Computed values

Compound; Space group; Case; Method; Electron work function [eV]
WRh3; I4/mmm, #139; (100) slab, 5.7 Å film; PBEsol; 4.92
PtAl4Ge; -; (101) film, about 14 Å thick (on the ordered crystal's own axes), with Tl for the outermost Al; PBEsol; 3.89
MgAu2Bi; P4/mmm, #123; (110) slab, 4.8 Å film; HSE06; 3.84
β-PtO2; Pnnm; (110) surface, 15.9 Å film; BLYP; 6.43
V3WAl2C2; P3m1, #156; (11-20) slab, 5.8 Å film; r2SCAN; 3.97
MnP-type palladium monogermanide; Pnma, #62; (110) slab, 6.1 Å film; SOGGA; 4.52
CoPt; P4/nmm; (110) surface, 7.6 Å film; r2SCAN; 5.09
WRh2Co; -; (100) film, about 8 Å thick ({0001} on the underlying hexagonal axes), with Cu for the outermost Co; PBEsol; 5.23